compound & space group & case & functional & OH adsorption energy (RPBE) [eV] \\
\hline
Rh2SnGe & P21/c & (100) surface & RPBE & 0.01 \\